First-principles data

PBE0 predicts that SiSn [P-3m1] (remark: doubtful) has a calculated band gap of 1.53 eV.
Measurements on unstrained Sc2Se3 (Fddd) find a band gap of 2.13 eV. TM gives orthorhombic Sc2Se3 (scandium sesquiselenide) [Immm] (on the lattice of Ag2Se3) a calculated band gap of 0.00 eV.
Experiment gives ZnTiO3 (R-3) a band gap of 3.06 eV. vdW-DF gives LN-type zinc metatitanate a calculated band gap of 3.03 eV.
HSE06 predicts that Ba2TlVO6 [R-3] (on the lattice of Ba2TlNbO6) (remark: doubtful) has a calculated band gap of 2.06 eV.
GW (G0W0 from r²SCAN) gives orthorhombic C4H16Cl6N2Pt [Immm] (-1.6% uniaxial strain along [100]) a calculated band gap of 5.00 eV.
HSE06 predicts that MgCd2Te3 [Cc] (+0.5% uniaxial strain along [010]) has a calculated band gap of 2.07 eV.
HSE06 gives tetragonal MnNi3Co [I4mm] a calculated band gap of 0.00 eV.
In experiments on unstrained Co2O3 (phase not stated), the band gap is 1.8 eV (approximate value). PBEsol+SOC gives cubic Co2O3 (dicobalt trioxide) [Ia-3] (on the lattice of Mn2O3) a calculated band gap of 0.00 eV.
LDA gives tetragonal TiNbCo4Ag2 [P-4m2] a calculated band gap of 0.00 eV.
PBEsol predicts that Ti2CoCu [P4/mmm] has a calculated band gap of 0.00 eV.
vdW-DF2 gives tetragonal NbRu8 [I4/mmm] a calculated band gap of 0.00 eV.
TASK predicts that monoclinic C6H8N8S8 [C2/m] (at 3 GPa) has a calculated band gap of 0.00 eV.
PBEsol predicts that monoclinic Pt2Ni3Al5 [P2/m] (+2.4% uniaxial strain along [001]) has a calculated band gap of 0.00 eV.
GW (G0W0 from PBEsol) predicts that ScV2 [P6/mmm] (+3% biaxial strain in the (0001) plane) has a calculated band gap of 0.00 eV.
mTASK predicts that cubic Cd3SbCl3 [Pm-3m] has a calculated band gap of 0.35 eV.
r2SCAN gives orthorhombic TaNi3AlGa [Pmma] a calculated band gap of 0.00 eV.